Calculated properties

Crystal  Symmetry  System  Theory  Remark  E$_{surf}$ [J m⁻²]
(110)-oriented orthorhombic Co1 Ni1 W2 surface  Pmmm, No. 47  6.4 Å slab  MACE-MPA-0 (machine-learned potential)  -  2.50
(11$\bar{2}$0)-oriented rhombohedral N2 Ru1 Zr1 surface  R$\bar{3}$m, No. 166  6.6 Å slab  MACE-MPA-0 (machine-learned potential)  -  1.46
(11$\bar{2}$0)-oriented rhombohedral C4 Nb1 Zr3 surface  R$\bar{3}$m, No. 166  6.6 Å slab  SevenNet-0 (machine-learned potential)  -  2.92
(10$\bar{1}$0)-oriented wurtzite CdS surface  P6$_{3}$mc, No. 186  18.2 Å slab  PBE+D3  doubtful: it includes the strain energy of another functional's geometry  0.50